Q: What does rev-vdW-DF2 give for SiHCl2 adsorbed on Si-terminated CoSi2(111) precovered with 3.4 ethylcyclopentadienyl (EtCp) per nm² (lateral cell area: 1.49 nm²) (remark: the layer has a lower arrangement that the search missed)?
A: The net adsorbate charge (Bader partitioning of the electron density) is -0.27 e, the ΔΦ_ads is 0.46 eV and the highest harmonic vibrational frequency of the adsorbate is 2195 1/cm.

Task: estimate the rev-vdW-DF2//r2SCAN+rVV10 result for Ti(NMe2)4 adsorbed on fluorinated rutile TiO2(110), with 5.2 terminal F and 5.2 bridging F per nm² (adsorbed without dissociation, 0.87/nm²) (remark: not checked against measurements; the gap nearly closes, so it's sensitive to the cell and method; depends on the slab's thickness; the surface is metastable, as it has a lower form; at best metastable, as a reacted form is lower in r2SCAN+rVV10).
Answer: binding energy to the surface (negative if bound) -1.48 eV

Q: What does r2SCAN on r2SCAN+rVV10 geometries give for the reaction B-O + H2S → B-SH + H-O of one molecule with one B-O bond in B/P co-doped amorphous silica (3 B and 2 P per 14 Si, Si28B6P4O75 supercell) (one typical scissile bond of 1.36 Å, first coordination shell of the attacked B: 3 O, of the leaving O: 1 B and 1 Si subtending 137°) (remark: the same calculation in r2SCAN+rVV10 missed its lab check on reaction energies; the glass is a bond-switching model; the attacked bond doesn't fully break)?
A: The ΔrE relative to the infinitely separated molecule and glass, negative if exoergic is 1.25 eV.

Q: What does r²SCAN give for the Vac_Al–H_i complex in theta-Al2O3 (C2/m) (charge -2, Cs symmetry, local vibrational mode: the only one, mainly a stretch of O-H)?
A: The mode kinetic energy fraction on the defect H is 0.94 and the fraction of the mode's kinetic energy on one O atom 0.97 Å from the defect H atom is 0.06.

Q: What does HSE06 give for the Pt_Ga defect in AsGa (charge +1, spin 1, about Cs symmetry, nucleus: As with 4 Ga at 2.45 to 2.46 Å, 6.2 Å from the atom with the most spin, mean of 2 alike, the higher in isotropic coupling's size of 2 such) (remark: the ground state is unsure; sensitive to the k-mesh)?
A: The ⁷⁵As NQCC is 13.9 MHz, the η is 0.07, the Voronoi spin population of the atom is 0.026 electrons, the s-projected spin magnetization within the atom's PAW sphere is 0.002 electrons and the p-projected spin magnetization within the atom's PAW sphere is 0.013 electrons.

Q: What does HSE06 give for a Si dangling bond (backed by three C) with added S near the interface of nitrided SiO2 on the polar faces of 4H-SiC (0.7 Å into the 4H-SiC from interface 1, the Si face, (0001), of 4H-SiC against nitrided SiO2) (remark: one site in one model; its depth differs with its charge; this method missed its lab check)?
A: The 33S isotropic hyperfine interaction at the main spin-bearing atom, charge state 0 is 10.9 MHz.

Task: estimate the HSE06 on r2SCAN geometries result for an H atom (neighbours Ga at 1.65 Å (which has 3 O), In at 1.93 Å (4 O); nearest O at 2.46 and 2.48 Å) at an O vacancy with one H 3.7 Å away (charge -1; as H on metal; the missing O was bonded to 2 In and 1 Ga; the metals nearest to the vacant site are In at 2.0 Å, In at 2.0 Å, In at 3.4 Å, In at 3.4 Å and In at 3.5 Å) in amorphous In-Ga oxide (In:Ga = 3:1) (remark: such values missed their lab check, which had only other elements; a learned potential made the glass; metals trap two of the electrons, and in HSE06 such forms are almost never as stable as charge +1).
Answer: nuclear quadrupole coupling constant C_Q of ²H 0.082 MHz and quadrupole asymmetry parameter η 0.13

Q: What does HSE06 give for the In_Ge–Vac_Ge complex in Ge (total magnetization (μB): 1 for q = -2, 0 for q = -3) (remark: it has rearranged away from the named sites; depends on the cell's size; such values missed their lab check)?
A: The E_rel (q = -2, from the q = -3 geometry) is 0.02 eV, the Huang-Rhys parameter for charge state -2, from the relaxed geometry of charge state -3 is 1.3, the effective phonon energy ħΩ in charge state -2, along the -2/-3 configuration coordinate is 17 meV, the E_rel (q = -3, from the q = -2 geometry) is 0.02 eV, the Huang-Rhys parameter for charge state -3, from the relaxed geometry of charge state -2 is 1.3 and the effective phonon energy ħΩ in charge state -3, along the -2/-3 configuration coordinate is 18 meV.

Task: estimate the rev-vdW-DF2 result for bond cleavage in N2O* yielding NO* and N* on the (111) facet of Ir after preadsorption of 1.9 C5H4Et per nm² (lateral cell area: 1.61 nm²) (remark: this method missed its lab check on clean surfaces' barriers; the clean surface's cell may differ in width).
Answer: transition-state energy relative to that on the clean surface, both referenced to the gas phase 0.02 eV

Q: What does HSE06 on r2SCAN geometries give for a Ga atom (bonded to 4 O; 3.13 Å from the defect) at interstitial H (charge -1; as H on metal; nearest metals In at 1.9 Å, In at 2.1 Å, Zn at 2.7 Å, Zn at 2.9 Å and In at 3.1 Å) in amorphous InGaZnO_x (In/Ga/Zn molar ratio 5/1/6) (remark: such values missed their lab check; a learned potential made the glass; usually not the lowest form at this charge; the sign means little, as η is near 1)?
A: The ⁷¹Ga quadrupole coupling constant (C_Q) is 11.2 MHz.

Task: estimate the HSE06 result for Ga on Al's site next to a vacancy of Al in wurtzite AlN (P63mc) (net spin 3 μB at charge 0 and 2 μB at charge -1) (remark: such energies were too low in their lab check).
Answer: photon energy of vertical emission on electron capture at charge 0, if radiative 2.95 eV, vertical electron photoionization energy of the defect in charge state -1 4.23 eV, Eem for hole capture at q = -1 (vertical, if radiative) 1.36 eV and vertical excitation energy from the VBM to the defect level, initial charge state 0 2.64 eV

Task: estimate the r2SCAN+rVV10//rev-vdW-DF2 result for the reaction Rh(C2H4)2(acac)* → Rh(CH3C(O)CHC(CH2)O)(C2H4)2* + H* on Rh(211) precovered with 5.6 Al per nm² (1.78 nm² cell, acac: acetylacetonate) (remark: the same calculation in rev-vdW-DF2 missed its lab check on clean surfaces' barriers; it may split as it lands; the slab's lower magnetic state isn't used).
Answer: activation energy (Ea) relative to the adsorbed reactant state 0.18 eV